Computed values

Crystal & Symmetry & Theory & Remark & Formation energy per atom [eV/atom] \\
\hline
orthorhombic ordered Ba$_{0.5}$Ca$_{0.5}$Ga$_2$ & Pmmm, no. 47 & PBEsol & doubtful: it includes the strain energy of another functional's geometry & -0.46 \\